First-principles data

Crystal, Space group, Theory, ⟨v_F⟩ [10⁵ m/s]
ordered Si0.5Ge0.5, P6_3/mmc, GGA-PBE, 11.68